DFT results

formula	case	theory	remark	Bader charge of the reacting Zr atom at the transition state [e]	Bader charge of the reacting N atom at the transition state [e]	Bader charge of the reacting O atom at the transition state [e]	Bader charge of the reacting H atom at the transition state [e]
hydroxylated m-ZrO2(-111) slab carrying 4.5 bridging OH groups per square nanometre	reaction O-Zr(NEt2)3* + H2O → O-Zr(NEt2)2(OH)* + HNEt2 (co-reactant's ligand exchange; following O-H* + Zr(NEt2)4 → O-Zr(NEt2)3* + HNEt2; the grafted Zr is bonded to two O of the surface), A_cell = 1.33 nm²	r2SCAN+rVV10	charges from the smooth valence density	2.49	-1.28	-1.28	0.57